With r²SCAN+U+rVV10, we obtain for Rb3CrCl7 in P4/mbm a heat of formation of -1.72 eV/atom. With r2SCAN, we obtain for Y3MoB7 in Cmcm a heat of formation of -0.64 eV/atom. With r²SCAN+U, we obtain for MnCr2VO6 in P1 a heat of formation of -2.32 eV/atom. Calculations on AmIBr in Pnma with r²SCAN+rVV10 yield a heat of formation of -1.89 eV/atom.